DFT results

Formula, Symmetry, Theory, Remark, Heat of formation [eV/atom], measured
Ge3Sb2Se3Te3, R3m, SCAN+rVV10, doubtful: it includes the strain energy of another functional's geometry, -0.11, -
Nb₃TiO₈, "Pmmm, No. 47", PBEsol, -, -2.77, -
ScZrBi, I4/mmm, LDA, doubtful: it includes the strain energy of another functional's geometry, -0.56, -
SnMg₅Se₄Te₂, "P3m1, No. 156", PBEsol+D3, doubtful: it includes the strain energy of another functional's geometry, -0.89, -
NpSe₂ (neptunium diselenide), "P4/nmm, No. 129", PBEsol, -, -0.93, -
Ag₂PtF₆, "P-3m1, No. 164", PBEsol, -, -1.16, -
SnCdTe₂, "R3m, No. 160", MS2, doubtful: it includes the strain energy of another functional's geometry, -0.13, -
SrCaSSe, R3m, MACE-MPA-0 (machine-learned potential), -, -2.09, -
CsLaGe₂O₆, "P4/mmm, No. 123", r2SCAN, -, -2.18, -
TaWSi₂C₄, "P3m1, No. 156", r2SCAN, -, 0.03, -
cinnabar (HgS), P3221, r2SCAN+D3(BJ), doubtful, -0.27, "formation enthalpy -58 kJ/mol, or -0.301 eV/atom (α)"
ordered MoS₀.₅Se₁.₅, "Pmm2, No. 25", PET-OMAD-S+D3(BJ) (machine-learned potential), -, -0.79, -
CoAgSn₆, "R-3, No. 148", optPBE-vdW, -, 0.07, -
Cu₂Bi, "P6₃/mmc, No. 194", PBEsol, -, 0.35, -
Sr3WSe6, C2/m, WC, doubtful: it includes the strain energy of another functional's geometry, -1.11, -
AlGa2N2P, Imm2, r2SCAN, -, -0.62, -
CaPdAgSn₂, "C2, No. 5", SevenNet-l3i5 (machine-learned potential), -, -0.49, -
GeTiO₃, "I4/m, No. 87", PBEsol, -, -2.31, -
MgZnSe2, Aem2, AM05, doubtful: it includes the strain energy of another functional's geometry, -0.91, -
CdMnGe, "P4/nmm, No. 129", PBEsol, -, 0.02, -
NiCu₂In₃, "P3m1, No. 156", SevenNet-l3i5 (machine-learned potential), -, 0.17, -
Fe₂PtNi₉, "P4/mmm, No. 123", r2SCAN, doubtful: it includes the strain energy of another functional's geometry, -0.09, -
Pt2CuAl, Cmmm, PBEsol, -, -0.66, -
Ni₅Cu, "P-6m2, No. 187", r2SCAN, -, 0.05, -